Computed values

## Nb<sub>4</sub>SnSe<sub>8</sub> (F-43m, no. 216)
PET-OMAD-S (machine-learned potential) results
volume: 22.4 Å^3/atom

## Ag<sub>3</sub>SbS<sub>2</sub>Se<sub>2</sub> (P1, no. 1)
PET-MAD-S 1.6 (machine-learned potential) results
volume: 25.7 Å^3/atom